Computed values

compound, space group, system, method, remark, result
alpha-quartz SiO2, P3221, "S on O's site next to Sn on Si's site, net spin 1 μB at charge +3 and 0 μB at charge +2, in a metastable form at charge +2", r2SCAN, it has rearranged away from the named sites; one charge is never the lowest (negative U); an unsure charge correction; such energies were too low in their lab check, "vertical luminescence energy for conduction-band electron capture, initial defect charge +3 4.41 eV; vertical photoionization energy for hole emission from charge state +3 2.20 eV"
hexagonal GaN, -, "O_N–Li_Ga pair, net spin 1 μB at charge 0 and 0 μB at charge -1", HISS, such values missed their lab check, "vertical luminescence energy for conduction-band electron capture, initial defect charge 0 1.96 eV; vertical photoionisation energy for electron release from charge state -1 3.76 eV; classical (Franck-Condon) emission energy for radiative hole capture at charge -1 0.30 eV; vertical photoionization energy for hole emission from charge state 0 2.10 eV"
bixbyite In2O3, -, "Na_In, on the In site with 6 O neighbours at a mean 2.18 Å, net spin 1 μB at charge -1 and 0 μB at charge -2", r2SCAN, one charge is never the lowest (negative U); such energies were too low in their lab check, "vertical luminescence energy for conduction-band electron capture, initial defect charge -1 0.77 eV"
polar orthorhombic HfO2, #29, "Si_Hf, net spin 1 μB at charge +1 and 0 μB at charge 0", HSE06, such energies were too low in their lab check, "vertical luminescence energy for conduction-band electron capture, initial defect charge +1 3.33 eV; vertical photoionization energy for hole emission from charge state +1 2.76 eV"
β-Si3N4, -, "V_N–C_Si pair, on the N site with 3 Si neighbours at a mean 1.73 Å, net spin 1 μB at charge 0 and 0 μB at charge -1, in a metastable form at charge -1", HSE06, such energies were too low in their lab check, "vertical luminescence energy for conduction-band electron capture, initial defect charge 0 0.55 eV; vertical photoionisation energy for electron release from charge state -1 3.47 eV; classical (Franck-Condon) emission energy for radiative hole capture at charge -1 2.30 eV; vertical photoionization energy for hole emission from charge state 0 5.22 eV"
ZrHfO4, #7, "N_i, net spin 0 μB at charge -1 and 1 μB at charge -2", HSE06, one charge is never the lowest (negative U); the host also self-traps holes; such energies were too low in their lab check, classical (Franck-Condon) emission energy for radiative hole capture at charge -2 1.23 eV
ZnGaInO4, #10, "V_Ga–Sn_Ga pair, with its cations ordered, net spin 2 μB at charge 0 and 1 μB at charge -1", DD-r²SCAN, one charge is never the lowest (negative U); the spin is unsure; such values missed their lab check, "vertical luminescence energy for conduction-band electron capture, initial defect charge 0 0.99 eV; vertical photoionisation energy for electron release from charge state -1 3.39 eV; classical (Franck-Condon) emission energy for radiative hole capture at charge -1 0.70 eV; vertical photoionization energy for hole emission from charge state 0 3.09 eV"
zinc-blende InP, F-43m, "As on In's site, net spin 0 μB at charge +2 and 1 μB at charge +1", HISS, such values missed their lab check, "vertical luminescence energy for conduction-band electron capture, initial defect charge +2 0.58 eV; vertical photoionisation energy for electron release from charge state +1 1.18 eV; classical (Franck-Condon) emission energy for radiative hole capture at charge +1 0.55 eV; vertical photoionization energy for hole emission from charge state +2 1.15 eV"
hexagonal La2O3, #164, "C_La, net spin 1 μB at charge +2 and 0 μB at charge +1", HSE06, the same atoms are lower as another defect; such energies were too low in their lab check, "vertical luminescence energy for conduction-band electron capture, initial defect charge +2 3.07 eV"
diamond (C), -, "Zr_C, net spin 1 μB at charge +1 and 0 μB at charge 0", r2SCAN, such energies were too low in their lab check, "vertical luminescence energy for conduction-band electron capture, initial defect charge +1 3.96 eV; vertical photoionization energy for hole emission from charge state +1 0.40 eV"
monoclinic ZrO2, #14, "Se_O, on the O site with 3 Zr neighbours at a mean 2.09 Å, net spin 0 μB at charge +2 and 1 μB at charge +1, in a metastable form at charge +2", HISS, it has rearranged away from the named sites; one charge is never the lowest (negative U); the host also self-traps holes; such values missed their lab check, classical (Franck-Condon) emission energy for radiative hole capture at charge +1 1.06 eV; vertical photoionization energy for hole emission from charge state +2 5.36 eV
diamond cubic Si, -, "Si_i–Sb_Si pair, net spin 0 μB at charge +1 and 1 μB at charge 0, in a metastable form at charge +1 and 0", r2SCAN, such energies were too low in their lab check, "vertical luminescence energy for conduction-band electron capture, initial defect charge +1 0.11 eV; vertical photoionisation energy for electron release from charge state 0 0.23 eV; classical (Franck-Condon) emission energy for radiative hole capture at charge 0 0.54 eV; vertical photoionization energy for hole emission from charge state +1 0.66 eV"
wurtzite AlN, -, "P_N, net spin 1 μB at charge +3 and 0 μB at charge +2", DD-r²SCAN, the same atoms are lower as another defect; such values missed their lab check, "vertical luminescence energy for conduction-band electron capture, initial defect charge +3 4.96 eV; vertical photoionization energy for hole emission from charge state +3 1.68 eV"
beta-Ga2O3, -, "Bi_Ga, on the Ga site with 6 O neighbours at a mean 2.00 Å, net spin 1 μB at charge +1 and 0 μB at charge 0", HISS, such values missed their lab check, "vertical luminescence energy for conduction-band electron capture, initial defect charge +1 1.59 eV; vertical photoionisation energy for electron release from charge state 0 3.82 eV"
MgO, #225, "Tc_Mg, net spin 2 μB at charge +3 and 3 μB at charge +2", DD-r²SCAN, such values missed their lab check, "vertical luminescence energy for conduction-band electron capture, initial defect charge +3 6.60 eV; vertical photoionization energy for hole emission from charge state +3 2.02 eV"
cubic Y2O3, -, "N_O, net spin 1 μB at charge +2 and 0 μB at charge +1", HISS, one charge is never the lowest (negative U); the spin is unsure; such values missed their lab check, "vertical luminescence energy for conduction-band electron capture, initial defect charge +2 2.41 eV; vertical photoionisation energy for electron release from charge state +1 5.17 eV"